Computed values

Within SOGGA, an Ag atom occupying a Rh lattice site (Ag_Rh) in calcium rhodium arsenide (Ca2Rh3As) (R-3m) (1 of 12 replaced) is found to have a N(E) within ~0.4 eV of E_F of 0.511 states/eV per atom.

Within PBEsol, a Ge atom occupying an Al lattice site (Ge_Al) in Zr-V-Al compound Zr2VAl3 (R-3m) (1 of 12 replaced) is found to have a N(E) within ~0.4 eV of E_F of 0.893 states/eV per atom.

Within PBEsol, a Tl atom occupying an In lattice site (Tl_In) (11-fold site) in Sr-Ag-In compound SrAg6In4 (P3) (1 of 12 replaced) is found to have a N(E) within ~0.4 eV of E_F of 0.389 states/eV per atom.

A Li atom occupying a Zn lattice site (Li_Zn) in Ti2ZnN MAX phase (1 of 8 replaced) was studied in HSEsol, where its N(E) within ~0.4 eV of E_F equals 0.374 states/eV per atom.

A neutral Hf-on-vanadium antisite (Hf_V) in hafnium tantalum vanadium germanide (HfTaV2Ge2) (P4mm) (supercell size: 24 atoms) was studied in v2-sregTM, where its N(E) within ~0.4 eV of E_F equals 0.463 states/eV per atom.

Within r²SCAN+rVV10, Sc3Ru2Co (C2/m) is found to have a N(E) within ~0.4 eV of E_F of 0.728 states/eV per atom.

Within HSE06, a neutral La monovacancy (V_La) (next to 2 Pt, 1 S and 3 Se) in La6PtSe3S2 (P-1) (supercell size: 36 atoms) is found to have a N(E) within ~0.4 eV of E_F of 0.459 states/eV per atom.

Within LDA, a neutral Ga vacancy in Mg2InGa (P4/mmm) (32-atom cell) is found to have a N(E) within ~0.4 eV of E_F of 0.402 states/eV per atom.